First-principles data

## ScInAlN3 [#156]
PET-OMAD-S (machine-learned potential) results
bulk elastic modulus: 209 GPa